Relaxed structures from a DFT study of Ga on Si's site next to Ga on Si's site in SiC (P63mc); 4H polytype, on the Si site with 4 C at 1.89 to 1.90 Å

They can include metastable forms, forms that only their symmetry keeps from distorting, and reference structures, such as a clean host or a free molecule. Many lattices were held, and may come from another functional. Learned potentials proposed many of the starting structures, and made any amorphous part.

A supercell with the defect (80 C, 2 Ga and 78 Si atoms), relaxed in r2SCAN:
160
Lattice="-6.1558 10.6622 0 7.6948 -2.6655 -10.0772 -12.3116 -5.3311 0" pbc="T T T"
Si 0.012 -5.333 -10.059
Si -1.534 -2.666 -10.076
Si -7.682 2.66 -10.064
Si -1.547 2.667 -10.054
Si 1.535 2.666 -10.076
Si -3.079 5.33 -10.056
Si -4.613 2.662 -10.036
C -6.155 -5.33 -8.197
C -3.073 -5.328 -8.197
C -7.694 -2.663 -8.192
C -4.616 -2.662 -8.191
C -1.538 -2.663 -8.187
C 1.539 -2.663 -8.189
C 4.617 -2.668 -8.196
C -9.237 0 -8.193
C -6.158 0.004 -8.195
C -3.077 0.004 -8.189
C -0.002 0.003 -8.19
C 3.075 0.003 -8.196
C -10.773 2.661 -8.199
C -7.701 2.661 -8.176
C -4.615 2.657 -8.151
C -1.53 2.661 -8.167
C 1.539 2.665 -8.188
C -6.151 5.345 -8.171
C -3.078 5.342 -8.167
C -0.001 5.329 -8.189
Si -4.614 -6.225 -7.579
Si -6.155 -3.55 -7.561
Si -3.079 -3.55 -7.561
Si 0 -3.547 -7.551
Si -7.695 -0.883 -7.565
Si -4.619 -0.879 -7.563
Si -1.542 -0.885 -7.557
Si 1.534 -0.887 -7.566
Si 4.612 -0.893 -7.576
Si -9.237 1.774 -7.558
Si 3.08 1.779 -7.559
Si -7.691 4.442 -7.565
Si -1.54 4.443 -7.55
Si 1.538 4.441 -7.559
Si -3.08 7.113 -7.552
Si -0.002 7.106 -7.563
Si -6.159 1.777 -7.547
Si -3.074 1.777 -7.541
Si 0.004 1.777 -7.548
Si -4.616 4.445 -7.547
C -7.707 -6.234 -5.693
C -9.229 -3.556 -5.665
C -6.156 -3.555 -5.669
C -3.084 -3.55 -5.666
C -10.772 -0.892 -5.663
C -7.695 -0.876 -5.68
C -4.622 -0.871 -5.678
C -1.544 -0.887 -5.662
C 1.527 -0.894 -5.68
C -12.313 1.773 -5.667
C -9.237 1.775 -5.664
C -6.16 1.784 -5.656
C -3.075 1.78 -5.65
C 0.004 1.775 -5.655
C -10.762 4.429 -5.693
C -7.689 4.44 -5.674
C -4.617 4.446 -5.653
C -1.538 4.443 -5.656
C -6.161 7.112 -5.658
C -3.082 7.109 -5.66
Si -6.162 -5.347 -5.082
Si 3.074 -0.011 -5.056
Si -9.24 5.331 -5.057
Si -10.764 -2.671 -5.037
Si -7.69 -2.652 -5.043
Si -1.545 -2.664 -5.036
Si -4.624 -2.647 -5.041
Si -9.233 -0.001 -5.04
Si -6.16 0.008 -5.038
Si -3.082 0.004 -5.034
Si 0 -0.002 -5.039
Si -10.776 2.662 -5.044
Si -7.703 2.669 -5.038
Si -4.618 2.669 -5.033
Si -1.534 2.666 -5.032
Si -6.159 5.335 -5.037
Si -3.077 5.332 -5.034
Si 0.003 5.327 -5.037
Si -4.619 7.997 -5.037
Si -1.539 7.992 -5.042
C -12.286 5.181 -3.259
C -9.304 -5.405 -3.203
C -7.677 -2.562 -3.19
C -4.617 -2.557 -3.19
C -9.236 0.01 -3.151
C -6.154 0.039 -3.15
C -0.004 -0.004 -3.152
C -13.862 2.634 -3.153
C -10.764 2.641 -3.155
C -7.692 2.663 -3.151
C -9.147 5.262 -3.203
C -6.153 5.329 -3.151
C -4.628 7.98 -3.151
C -10.759 -2.669 -3.148
C -12.308 -0.008 -3.149
C -3.071 0.022 -3.148
C -4.614 2.678 -3.147
C -1.531 2.671 -3.146
C -3.079 5.326 -3.149
C -7.704 8.001 -3.149
Si -10.763 -4.448 -2.521
Ga -7.687 -4.413 -2.491
Si -12.301 -1.781 -2.519
Si -9.217 -1.767 -2.522
Si -3.087 -1.754 -2.52
Si -6.154 -1.737 -2.524
Si -13.852 0.871 -2.517
Si -10.773 0.876 -2.516
Si -7.697 0.892 -2.515
Si -4.611 0.904 -2.518
Si -1.533 0.897 -2.519
Si -15.396 3.536 -2.522
Si -12.322 3.516 -2.518
Si -9.241 3.543 -2.513
Si -6.158 3.556 -2.516
Si -3.073 3.555 -2.518
Si -7.698 6.227 -2.512
Si -4.616 6.213 -2.515
Ga -10.807 6.257 -2.486
Si -6.158 8.882 -2.519
C -10.762 -4.447 -0.628
C -12.304 -1.779 -0.626
C -9.222 -1.777 -0.625
C -6.149 -1.771 -0.623
C -13.849 0.884 -0.624
C -10.769 0.886 -0.622
C -7.693 0.892 -0.622
C -4.614 0.893 -0.624
C -1.534 0.889 -0.627
C -15.389 3.551 -0.628
C -12.312 3.553 -0.625
C -9.237 3.557 -0.622
C -6.158 3.556 -0.625
C -3.075 3.554 -0.626
C -7.701 6.219 -0.621
C -4.618 6.217 -0.623
C -9.235 8.887 -0.624
C -6.157 8.881 -0.627
C -13.838 6.221 -0.515
C -10.774 6.224 -0.511
Si -10.763 -2.668 -0.008
Si -12.309 -0.002 0
Si -6.153 0.001 0
Si -3.078 -0.002 -0.004
Si -13.85 2.664 -0.004
Si -10.774 2.667 0.001
Si -7.698 2.669 0
Si -4.618 2.669 -0.004
Si -1.535 2.666 -0.006
Si -3.078 5.33 0
Si -7.7 7.997 -0.001
Si -4.617 7.995 -0.003
Si -6.151 10.657 -0.008
